Simulation summary

At the r2SCAN+rVV10 level, SnCl4 adsorbed on the bare (110) facet of Mo (coverage 0.89 per nm², reacted: split into Sn (on Mo) and 4 × Cl (on Mo), 4 Sn-Cl bonds opened) shows an adsorbate Bader charge (all original atoms) of -2.58 e and a change in work function on adsorption (ΔΦ) of -0.14 eV.

According to RPBE//r2SCAN+rVV10, the ligand transfer F* + Al(CH3)3 → CH3* + AlF(CH3)2, which hands CH3 to a top Hf atom (originally bonded to 6 F) on amorphous-state HfF4 (1.39 nm² cell) (remark: not checked against measurements; one site of one small amorphous model) has an adsorption energy before reaction (negative if bound) of -0.32 eV, a reaction energy from the separated reactants to the separated products of 0.15 eV, an E(adsorbed products) − E(separated reactants) of -0.50 eV and an energy of the desorbed gaseous product relative to its adsorbed state of 0.64 eV.